Computed values

According to r2SCAN+rVV10, FrYHgSe3 in Cmcm has a Hg–Se nearest-neighbor distance of 2.60 Å, an Y–Se nearest-neighbor distance of 2.90 Å and a Fr–Se nearest-neighbor distance of 3.67 Å. At the r²SCAN level, RbEu(SeO4)2 in C2/m shows a bulk/shear modulus ratio of 1.62, a longitudinal sound velocity of 2.91 km/s, a transverse speed of sound of 1.69 km/s, an average acoustic velocity of 1.88 km/s, a Debye temperature of 211 K and a κ_min of 0.50 W m⁻¹ K⁻¹. At the r²SCAN level, Pt2Ge5 in C2/c shows a CIELAB lightness of 81, an a* (CIELAB colour) of 1, a CIE 1976 b* coordinate of 1 and a chroma (C*ab) of 2. According to r²SCAN, Sc2ZrAu2 in P4/mbm has a free-carrier plasma frequency of 2.35 eV, a Fermi-surface rms average of vF of 2.40 ×10⁵ m/s, a ρ0λ product of 23.1 ×10⁻¹⁶ Ω m², a lowest Drude plasma frequency of 2.29 eV, a maximum plasma energy ħω_p of 2.47 eV and a ρλ along the most favorable axis of 22.5 ×10⁻¹⁶ Ω m².